## Fe5B12N12Se2S3 (P1)
r2SCAN meta-GGA results
density: 3.09 g/cm^3
cohesive energy of the solid: 6.07 eV per atom

## Sc29Ta8Ag38Al5 (I-42m)
r2SCAN meta-GGA results
density: 7.63 g/cm^3
E_compound − E_competing phases: 55 meV per atom
cohesive energy of the solid: 4.08 eV per atom
density of states at the Fermi level: 0.63 per eV per atom